Simulation summary

With DFT (LDA), we obtain for BaSb2 (space group C2/m) (remark: doubtful: it includes the strain energy of another functional's geometry) a formation energy of -0.67 eV/atom.
Calculations on ordered CoGe0.25Si0.75 (space group R3) with DFT (LDA) yield a formation energy of -0.65 eV/atom.